At the rev-vdW-DF2 level, NiCp adsorbed on Al/Ni-terminated NiAl(110) precovered with 3.7 I per nm² (periodic surface cell of 1.64 square nanometres) shows a minimum Ni(ads)-Ni(surf) bond distance of 2.41 Å, a shortest Ni–Al bond length between adsorbate and surface of 2.49 Å, a maximum Ni–C bond distance in the adsorbate of 2.11 Å and an adsorbate C–C bond length of 1.43 Å.

According to rev-vdW-DF2, Ni(CH3CH(CH3)NCHCHNC(CH3)CH3)(iPr-dad) adsorbed on Ni(111) (iPr-dad: 1,4-diisopropyl-1,4-diazabutadiene) has a minimum Ni(ads)-Ni(surf) bond distance of 2.34 Å, a shortest N–Ni bond length between adsorbate and surface of 1.91 Å, a shortest C–Ni bond length between adsorbate and surface of 1.98 Å, a longest C-C bond length in the adsorbate of 1.54 Å, a maximum C–N bond distance in the adsorbate of 1.51 Å and an intramolecular Ni–N bond length of the adsorbed species of 1.89 Å.